First-principles data

- interstitial Cu at the Σ7 (21-30) twin boundary in WC-type TaN, most energetically favourable site, 1 impurity atom per 0.90 nm²: r2SCAN meta-GGA shortest Cu-N distance from the solute 1.93 Å, shortest Cu-Ta distance from the solute 2.41 Å, Bader charge of the Cu solute -0.49 e, Voronoi volume of the Cu solute 12.3 Å³